Simulation summary

Task: estimate the r2SCAN meta-GGA result for a N–Ta defect pair (NSe–TaW) in 2H-tungsten diselenide (P63/mmc) (2H polytype, at the measured lattice, charge 0, Cs symmetry, local vibrational mode: the 4th highest of 4, mostly of atoms other than the defect's N, in a phonon gap).
Answer: mode KE fraction on one Ta (2.01 Å from defect N) 0.23, fraction of the mode's kinetic energy on a W atom 1.99 Å from the defect's N atom (larger fraction of 2 such atoms) 0.20 and fraction of the mode's kinetic energy on a W atom 1.99 Å from the defect's N atom (smaller fraction of 2 such atoms) 0.19

Task: estimate the r2SCAN meta-GGA result for a vacancy–H defect pair (V_As–H_i) in aluminum arsenide (charge 0, C2v symmetry, local vibrational mode: the 2nd highest of 7, a bend or wag of H across its bonds to Al and Al) (remark: the cell may be too small; may depend on the cell's size and k-points).
Answer: mode kinetic energy fraction on the defect H 0.98 and angle between ⟨100⟩ and the displacement of the defect H atom 0 degrees

Task: estimate the r2SCAN meta-GGA result for N on O's site next to N on O's site in monoclinic ZrO2 (P21/c) (charge +2, at a 3-fold site of O, C1 symmetry, local vibrational mode: the only one, mainly a stretch of N-N) (remark: the ground state's spin is unsure).
Answer: mode kinetic energy fraction on one of the two defect N atoms 0.50 and proportion of the vibrational mode's kinetic energy carried by the other atom of the defect's N pair 0.50

Q: What does r2SCAN meta-GGA give for an O–F defect pair (O_N–F_i) in gallium nitride (charge 0, Cs symmetry, local vibrational mode: the 3rd highest of 5, mainly a stretch of Ga-F, in a phonon gap)?
A: The mode kinetic energy fraction on the defect F is 0.63, the mode KE fraction on one Ga (1.91 Å from defect F) is 0.07, the mode kinetic energy fraction on the defect O is 0.04, the KE(N)/KE(mode) for N at 2.35 Å from defect F (higher ratio of 2 such atoms) is 0.03, the proportion of the vibrational mode's kinetic energy carried by an N neighbour 2.35 Å away from the F of the defect (lesser share of 2 such neighbours) is 0.03 and the angle between the c axis and the displacement of the defect F atom is 54 degrees.